formula & symmetry & method & result \\
\hline
Ca$_{2}$Ga$_{2}$O$_{5}$ & Ima2, No. 46 & r2SCAN meta-GGA & calculated direct band gap 2.906 eV \\
La$_{2}$Cu$_{2}$O$_{5}$ & P4$_{2}$/m, No. 84 & BEEF-vdW & formation energy per atom -2.21 eV atom⁻¹ \\